Simulation summary

amorphous SiO2 surface with 4.1 OH nm⁻², etch step (*O)3Si(OH) + HCl(g) → (*O)2SiCl(OH) + *OH (HCl breaking the Si-O back bond), starting geometry around one Si atom: Si-O bonds of 1.59, 1.61, 1.64 and 1.65 Å, in a cell of 1.45 nm² / RPBE//r2SCAN+rVV10 (remark: not checked against measurements; one patch of a glass that a learned potential made; one site of one small amorphous model; the surface is metastable, as it has a lower form) / adsorption energy before reaction (negative if bound) -0.17 eV / reaction energy (from the separated reactants to the product) 1.02 eV / reaction energy (from the separated reactants to the product, at the best site found) -0.72 eV
CHOH adsorbed on Mo(110) / RPBE//rev-vdW-DF2 (remark: the same calculation in rev-vdW-DF2 missed its lab check; some starts fell apart, so it may be short-lived) / formation energy (against CH4(g), H2O(g) and H2(g)) 1.75 eV
non-crystalline In-Ga oxide of metal composition In:Ga = 3:1, O atom (bonded to 4 In at 2.18 to 2.32 Å), no defects, quench #2 / HSE06 on r2SCAN geometries (remark: such values missed their lab check; a learned potential made the glass) / quadrupole coupling C_Q of ¹⁷O 3.63 MHz
BCl3/Si(100)-(2×1)-Cl (one Cl bonded to each dimer atom), coverage 0.85 × 10¹⁴ cm⁻², molecular state / ωB97M-V//r2SCAN+rVV10 (remark: not checked against measurements) / adsorption energy (negative if bound) -0.29 eV
InGaZnO4 quenched into the amorphous state at 270 K ps⁻¹, In atom (bonded to 5 O; to 6 O without the defect; 2.12 Å from the defect) at an O vacancy (charge +2; the missing O was bonded to 1 In, 1 Ga and 1 Zn; nearest metals Zn at 1.7 Å, In at 2.1 Å, Ga at 2.9 Å, Zn at 3.2 Å and Zn at 3.5 Å) / DFT-r2SCAN (remark: not checked against measurements; a learned potential made the glass; includes a lasting rearrangement of the glass; without the cell's charged background, about 0.2 eV higher per unit of positive charge; with the core hole its sign may differ) / initial-state In 1s binding-energy shift (relative to its element's mean in the defect-free film) 0.45 eV / initial-state In 1s binding-energy shift (relative to the same atom without the defect) 1.01 eV
Ni(CH2CHCH2)(CH2CCH2)* on Si-terminated NiSi2(111) / rev-vdW-DF2 (remark: this method missed its lab check) / formation energy (against Ni(s), CH4(g) and H2(g)) 4.91 eV
non-crystalline In-Ga oxide of metal composition In:Ga = 1:2, O atom (bonded to 1 In and 2 Ga; 2.83 Å from the defect) at interstitial H (charge -1; as H on metal; nearest metals Ga at 1.8 Å, In at 1.9 Å, In at 2.7 Å, Ga at 2.9 Å and Ga at 3.4 Å) / DFT-r2SCAN (remark: not checked against measurements; a learned potential made the glass; usually not the lowest form at this charge; without the cell's charged background, about 0.2 eV higher per unit of positive charge; with the core hole its sign may differ) / initial-state O 1s binding-energy shift (relative to its element's mean in the defect-free film) 0.33 eV / initial-state O 1s binding-energy shift (relative to the same atom without the defect) 0.13 eV
InIrLi2 in F-43m, #216, Fuchs–Sondheimer p = 0, no grain-boundary scattering, averaged over orientations / r2SCAN + spin-orbit coupling + a Boltzmann size-effect model (remark: not checked against measurements; its bulk resistivity comes from a calculation that missed its lab check) / square-wire resistivity at 295 K (5 nm wide) 32.0 μΩ cm / square-wire resistivity at 295 K (10 nm wide) 20.5 μΩ cm / square-wire resistivity at 295 K (20 nm wide) 14.7 μΩ cm / square-wire resistivity at 295 K (50 nm wide) 11.2 μΩ cm
CF3 adsorbed on bare RuAl(110), coverage 1.00 per nm², intact / vdW-DF2 (remark: the same calculation in r2SCAN+rVV10 missed its lab check; at best metastable, as a reacted form is lower in r2SCAN+rVV10) / adsorption energy (negative if bound) -2.07 eV
gas-phase dissociative ionization e⁻ + CuCp(PMe3) → Cu(PMe3)⁺ + Cp + 2 e⁻ / B2GP-PLYP-D3(BJ)//ωB97X-D3(BJ) (remark: not checked against measurements) / thermochemical threshold energy at 0 K 8.98 eV
t-Hf0.5Zr0.5O2 (110) slab in vacuum (P42/nmc, 6 cation layers), indices based on a 3.6 × 3.6 × 5.2 Å unit cell, layered Hf/Zr ordering, 3 adsorbed H2O per face, 26 Å² surface cell / r2SCAN+rVV10 (remark: the same calculation in HSE06 missed its lab check; some molecules are loosely bound and turn easily; sensitive to the arrangement of H; the k-mesh can miss a band edge) / ionisation energy (from the bulk band edge, face with the higher vacuum level) 6.37 eV / ionisation energy (from the bulk band edge, face with the lower vacuum level) 6.05 eV
zinc-blende AlAs in F-43m, Sr on Al's site, in the growth that favours it most, with chemical potentials relative to the elements of -2.57 eV for Sr and -1.15 eV for Al / r2SCAN with HSE06 band edges (remark: not converged with the cell's size; not checked against measurements) / formation energy with Fermi level at valence band top (charge +1) 2.49 eV / formation energy with Fermi level at valence band top (charge -1) 3.78 eV / formation energy with Fermi level in mid gap 2.73 eV